Computed values

[r2SCAN with HSE06 band edges] GeS2 (germanium disulfide) (space group I-42d), S-site Cl, defect formation energy minimized over growth conditions: formation energy with Fermi level at valence band top (charge +1) = -0.75 eV, formation energy with Fermi level at valence band top (charge 0) = 1.35 eV, formation energy with Fermi level at valence band top (charge -1) = 3.54 eV
[r2SCAN with HSE06 band edges] Li1 Mo4 Nd2 O16 Tl1 (space group C2/c), Nd-site Mg (remark: further charges may be stable): unpaired electrons outside 4f shells (charge 0) = 1, unpaired electrons outside 4f shells (charge -1) = 0.00
[r2SCAN] V6SiSb (space group Pm-3), (110) surface, ending in half a plane of V over V: outer atoms move out from slab middle (V) = -0.18 Å
[HSE06] As1 Ga4 Sb3 (space group I-42m), (101) surface plane, top layer a half layer of Sb, then Ga, from the bulk band edges: ionization potential = 4.82 eV